DFT results

With r²SCAN, we obtain for a (010) slab of Ba3Ge4 [Immm, #71] (film thickness 12.4 Å) a work function of 3.29 eV.
With HSE06, we obtain for a (100) slab of AlBN2 [P-4m2, #115] (film thickness 9.8 Å) an ionization energy of 6.34 eV.
Calculations on the (100) surface of Ta6VFe [I4/mmm] (6.7 Å film) with GAM (remark: doubtful: it includes the strain energy of another functional's geometry) yield a surface energy of 3.14 J/m².
Calculations on a (101) slab of Hf4CuGa [P4/mcc, #124] (film thickness 8.1 Å) with PBEsol yield a work function of 3.78 eV.
With r²SCAN, we obtain for a neutral Ba vacancy in Ba2V5O9 [P4/mmm] (32-atom cell, from the pure elements) a formation energy of 5.66 eV.
With PBEsol, we obtain for the (11-20) surface of CoPt2Pd [R-3m] (8.1 Å film) a magnetic moment of 0.76 μB per atom.
With r²SCAN, we obtain for the (101) surface of V2MoO6 [P42/mnm] (8.1 Å film) an ionization energy of 5.58 eV.
With r²SCAN, we obtain for substitutional Mo on the Zr site (site 1 of 3) in Zr5NbC5 [C2/m, #12] (sublattice concentration 1/15) a density of states within about 0.4 eV of the Fermi level of 0.338 states/eV per atom.